Simulation summary

| Formula | Space group | Theory | Formation energy per atom [eV/atom] |
|---|---|---|---|
| PdNiSi2 | #25 | DFT (r2SCAN) | -0.4 |